Calculated properties

the second transition state in the aqueous cleavage of the Si-N bond of Si(OH)3-N(SiH3)2 (a cluster model of silicon nitride) by H3PO4, 3 further explicit waters, etchant at 1 mol/L, associative path; at this point: Si-N breaks
functional: ωB97M-V/SMD//B3LYP-D4
Wiberg bond index (WBI) for the Si-N bond to the departing group: 0.21
IAO net charge q(Si) of the central atom: 1.88 e
IAO-derived partial atomic charge on the N being displaced: -1.13 e

second intermediate in the aqueous cleavage of the Si-N bond of Si(OSiH3)2(OH)-NHSiH3 (a cluster model of silicon oxynitride) by F⁻, 3 further explicit waters, etchant at 1 mol/L, associative path; at this point: adduct
functional: ωB97M-V/SMD//B3LYP-D4
Wiberg bond index (WBI) for the Si-N bond to the departing group: 0.41
IAO net charge q(Si) of the central atom: 1.87 e
IAO-derived partial atomic charge on the N being displaced: -0.95 e
WBI of the newly formed Si–F bond: 0.48